Computed values

We ran r2SCAN+rVV10 on TaCs2I4Cl2 in C2/m and found that its field gradient Vzz (Cl) is 5.60 ×10²¹ V/m², its field gradient's asymmetry (Cl) is 0.14, its quadrupole coupling size (Cl) is 11.1 MHz and its highest NQR line (Cl) is 5.55 MHz.
We ran DFT-r2SCAN on RuCaF6 in R-3 and found that its field gradient Vzz (Ca) is -1.14 ×10²¹ V/m², its field gradient's asymmetry (Ca) is 0.11, its quadrupole coupling size (Ca) is 1.12 MHz, its highest NQR line (Ca) is 0.240 MHz, its field gradient Vzz (Ru) is 25.0 ×10²¹ V/m² and its field gradient's asymmetry (Ru) is 0.05.
We ran r2SCAN+rVV10 on C14H12ClNO in Pc and found that its field gradient Vzz (O) is 13.2 ×10²¹ V/m², its field gradient's asymmetry (O) is 0.41, its quadrupole coupling size (O) is 8.20 MHz, its highest NQR line (O) is 2.38 MHz, its field gradient Vzz (N) is -7.38 ×10²¹ V/m² and its field gradient's asymmetry (N) is 0.07.
When InKCl2F2 in P4/mmm is calculated with DFT-r2SCAN, the field gradient Vzz (F) is 13.6 ×10²¹ V/m² and the field gradient's asymmetry (F) is 0.04.
When CrS6F2 in C2/m is calculated with r2SCAN+rVV10, the field gradient Vzz (Cr) is 8.72 ×10²¹ V/m², the field gradient's asymmetry (Cr) is 0.81, the quadrupole coupling size (Cr) is 31.6 MHz, the highest NQR line (Cr) is 17.5 MHz, the field gradient Vzz (F) is 9.23 ×10²¹ V/m² and the field gradient's asymmetry (F) is 0.27.
When Mn3Hf2Ge in R-3m is calculated with DFT-r2SCAN, the field gradient Vzz (Hf) is -8.88 ×10²¹ V/m², the field gradient's asymmetry (Hf) is 0.14, the quadrupole coupling size (Hf) is 724 MHz, the highest NQR line (Hf) is 155 MHz, the field gradient Vzz (Mn) is -3.33 ×10²¹ V/m² and the field gradient's asymmetry (Mn) is 0.70.
When Ti4Nb2C3Sb3 in C2/c is calculated with DFT-r2SCAN, the field gradient Vzz (Nb) is 3.19 ×10²¹ V/m², the field gradient's asymmetry (Nb) is 0.14, the quadrupole coupling size (Nb) is 24.7 MHz and the highest NQR line (Nb) is 4.11 MHz.
We ran r2SCAN+rVV10 on TaCsSiSe5 in P-1 and found that its field gradient Vzz (Cs) is 4.21 ×10²¹ V/m², its field gradient's asymmetry (Cs) is 0.55, its quadrupole coupling size (Cs) is 0.349 MHz, its highest NQR line (Cs) is 0.072 MHz, its field gradient Vzz (Ta) is 7.93 ×10²¹ V/m² and its field gradient's asymmetry (Ta) is 0.44.
We ran DFT-r2SCAN on Sc6WO12 in R-3 and found that its field gradient Vzz (Sc) is -5.49 ×10²¹ V/m², its field gradient's asymmetry (Sc) is 0.54, its quadrupole coupling size (Sc) is 29.2 MHz, its highest NQR line (Sc) is 6.07 MHz, its field gradient Vzz (W) is 12.9 ×10²¹ V/m² and its field gradient's asymmetry (W) is 0.00.
We ran r2SCAN+rVV10 on SrRbCs2Br5 in Immm and found that its field gradient Vzz (Cs) is -5.69 ×10²¹ V/m², its field gradient's asymmetry (Cs) is 0.02, its quadrupole coupling size (Cs) is 0.472 MHz, its highest NQR line (Cs) is 0.101 MHz, its field gradient Vzz (Rb) is -1.41 ×10²¹ V/m² and its field gradient's asymmetry (Rb) is 0.90.
When BaC2O4 in P-1 is calculated with DFT-r2SCAN, the field gradient Vzz (Ba) is 9.48 ×10²¹ V/m², the field gradient's asymmetry (Ba) is 0.43, the quadrupole coupling size (Ba) is 54.1 MHz and the highest NQR line (Ba) is 27.9 MHz.
When CrTaSi in Pnma is calculated with DFT-r2SCAN, the field gradient Vzz (Ta) is 9.80 ×10²¹ V/m², the field gradient's asymmetry (Ta) is 0.33, the quadrupole coupling size (Ta) is 751 MHz, the highest NQR line (Ta) is 159 MHz, the field gradient Vzz (Cr) is 2.42 ×10²¹ V/m² and the field gradient's asymmetry (Cr) is 0.28.